First-principles data

formula & space group & case & functional & result \\
\hline
ZnAlPS & R3m & (11-20) surface, 13.4 Å film & HISS & calculated VBM–CBM gap 2.93 eV \\
TiNi$_{3}$Ge$_{2}$ & P6$_{3}$/mmc, no. 194 & - & DFT-r2SCAN & lattice parameter a 4.004 Å; lattice constant c 10.86 Å \\
Rh$_{4}$Zn$_{2}$SnSi & P4/mmm, no. 123 & - & DFT-r2SCAN & electronic density of states near the Fermi level (within about 0.4 eV) 0.307 states/eV per atom \\
MnB4 & Pnnm & - & r2SCAN+SOC & net spin moment 0.14 μB per atom \\